bare W(110), reaction AcOH → C2H3O2* + H* (by C-H scission; AcOH = acetic acid), 1.13 nm² cell, gas at 10 Pa; transition-state theory on optB88-vdW//r2SCAN+rVV10 (remark: r2SCAN+rVV10 missed its lab check on sticking probabilities; assumes that the H is carried off; the adsorbed molecule has a nearly broken bond); common logarithm of the net per-site reaction rate in s⁻¹ at 150 °C, competition from other reactions ignored: 2.6; common logarithm of the net per-site reaction rate in s⁻¹ at 250 °C, competition from other reactions ignored: 4.2; common logarithm of the net per-site reaction rate in s⁻¹ at 350 °C, competition from other reactions ignored: 4.4; common logarithm of the net per-site reaction rate in s⁻¹ at 450 °C, competition from other reactions ignored: 4.3
gaseous W(CO)(NH3)⁻, quartet, anion of: ammine(carbonyl)tungsten; B2GP-PLYP-D3(BJ)//ωB97X-D3(BJ) (remark: the doublet is spin-contaminated, so the true gap may differ much); electronic energy of the doublet relative to the quartet: 0.03 eV
Li atom dissolved interstitially in amorphous ZrSiO4, total charge +1, sample mean over the set of cells; HSE06 on r2SCAN geometries (remark: not checked against measurements; a learned potential made the glass); barrier to diffuse 10 Å from its lowest-energy site: 1.03 eV
gas-phase reaction SeF2 + H2O → SeF(OH) + HF; transition-state theory on PBE0-D3(BJ) (remark: not checked against measurements; the barrier from the reactants' complex may be much higher); log10 of the pseudo-first-order rate constant in s⁻¹ at 100 Pa of co-reactant and 200 °C: -8.3; log10 of the pseudo-first-order rate constant in s⁻¹ at 100 Pa of co-reactant and 300 °C: -6.4; log10 of the pseudo-first-order rate constant in s⁻¹ at 100 Pa of co-reactant and 400 °C: -5.0
XeF2 on defective single-layer MoS2 (unsupported), with 1 in 16 S sites of the top S layer vacant, coverage 0.72 per nm², reacted: split into Xe (unbound), F (on S) and F (on Mo), 2 Xe-F bonds opened; RPBE-D3//r2SCAN+rVV10 (remark: not checked against measurements; other products may be lower); ΔE_ads, reactive, from the gas phase (exothermic < 0): -3.07 eV
elementary step SiN(CH3)2* → N(CH3)2* + Si* on the Ni-terminated (100) surface of δ-Ni2Si (axes b < a < c); rev-vdW-DF2; nitrogen-silicon distance in the activated complex (bond being broken): 2.71 Å; imaginary frequency of the transition state (magnitude, rigid slab): 143 cm^-1; Bader charge on the adsorbate in the transition state (net): -0.17 e; ZPE correction to Ea,fwd: -0.03 eV
hydroxylated monoclinic HfO2(-111), with 2.3 terminal OH and 2.3 bridging OH per nm², gain peak (mostly the antisymmetric C-H stretch of CH3 bonded to Si) in the infrared difference spectrum (after less before, reacting groups only, field normal to the surface, 20 cm-1 line width) of the step O-H* + SiMe3(NMe2) → O-SiMe3* + HNMe2, 1.3 nm² cell; r2SCAN+rVV10 (remark: not checked against measurements; the product may have lower forms); ΔIIR gained per cell (equal-height single line): 12 km/mol
Si–C scission (cluster: SiF3-CH3, model for: low-k OSG, etchant: aq. OH⁻), 2 additional explicit water molecules, 1 M etchant, associative mechanism; PBE0-D3(BJ)/SMD//B3LYP-D4 (remark: this method missed its lab check); overall free-energy barrier ΔG‡ (25 °C, largest climb from the reactants or any earlier minimum): 138.4 kJ/mol; lg(k/s⁻¹) per bond from Eyring theory at 25 °C and c(etchant) = 1 mol/L: -11.5
breaking of the silicon–germanium bond of Si(OSiH3)(GeH3)2-GeH3, a cluster mimicking SiGe covered by its native oxide, by the OH⁻ ion in water, 3 additional explicit water molecules, 1 M etchant, associative mechanism; r2SCAN-D4/SMD//B3LYP-D4 (remark: this method missed its lab check; the change with temperature is unreliable; rough, as its top isn't a saddle; ωB97M-V's barriers for Ge and SiGe are far above those from measured etch rates); lg(k/s⁻¹) per bond from Eyring theory at 80 °C and c(etchant) = 1 mol/L: 6.4
amorphous In2O3, In atom (bonded to 6 O; 3.97 Å from the defect) at an O vacancy holding one H (charge +1; as H on metal; the missing O was bonded to 3 In; nearest metals In at 1.9 Å, In at 2.0 Å, In at 2.9 Å, In at 3.6 Å and In at 3.7 Å); HSE06 on r2SCAN geometries (remark: such values missed their lab check, which had only other elements; a learned potential made the glass); ¹¹⁵In nuclear quadrupole coupling constant (C_Q): -78 MHz
a-In–Ga–Zn–O with cation ratio In:Ga:Zn = 1:3:2, O atom (bonded to 1 In and 3 Zn; 4.00 Å from the defect) at interstitial H (charge -1; as a hydroxyl; nearest metals Zn at 2.6 Å, In at 2.6 Å, In at 2.7 Å, Ga at 3.0 Å and Ga at 3.1 Å); r²SCAN (remark: such values missed their lab check; a learned potential made the glass; metals trap two of the electrons, and in HSE06 such forms are almost never as stable as charge +1; the sign means little, as η is near 1); oxygen-17 quadrupolar coupling C_Q: -2.33 MHz; electric-field-gradient (EFG) asymmetry η: 0.90
SiF2I_ads → SiFI_ads + F_ads on silicon-terminated tetragonal WSi2(112); optB88-vdW//rev-vdW-DF2 (remark: not checked against measurements); reaction energy relative to isolated adsorbed species, without coadsorbate interactions: -0.21 eV